Simulation summary

- melt-quenched amorphous InGaZnO4 (quench rate 270 K/ps), O atom (bonded to 1 In, 1 Ga and 1 Zn; 3.32 Å from the defect) at an O vacancy holding one H (charge +1; as H on metal; the missing O was bonded to 2 In, 1 Ga and 1 Zn; nearest metals Ga at 1.8 Å, Zn at 2.2 Å, In at 2.6 Å, In at 2.8 Å and Ga at 3.3 Å): DFT (r2SCAN) (remark: not checked against measurements; a learned potential made the glass; without the cell's charged background, about 0.2 eV higher per unit of positive charge; with the core hole its sign may differ) O 1s binding energy shift in the initial-state approximation, relative to the O mean in the pristine film -0.01 eV, defect-induced initial-state shift in the O 1s binding energy of the same atom 0.05 eV